{"formula": "the reaction CH3OH* → CH2OH* + H* on Ir(211) precovered with 9.1 CO per nm²", "case": "1.09 nm² cell", "xc": "rev-vdW-DF2", "transition-state C–H bond length for the bond being broken [angstrom]": 1.51, "imaginary frequency of the transition state (magnitude, rigid slab) [cm⁻¹]": 837, "net QTAIM charge on the adsorbate in the transition state [e]": 0.13, "zero-point energy correction to the forward activation energy [eV]": -0.15}